Simulation summary

Q: What does rev-vdW-DF2 give for SnReSe4 (P2/m)?
A: The E_form is -0.18 eV/atom.

Task: estimate the r2SCAN result for cubic ordered Ba0.5Sr0.5Ge3 (Fm-3m).
Answer: E_form -0.01 eV/atom

Q: What does RPBE give for orthorhombic ordered Ba0.5Ca0.5ZrO3 (Imm2) (remark: doubtful: it includes the strain energy of another functional's geometry)?
A: The E_form is -3.19 eV/atom.

Q: What does MACE-MPA-0 (machine-learned potential) give for CaOsS3 (I4/mcm)?
A: The E_form is -0.71 eV/atom.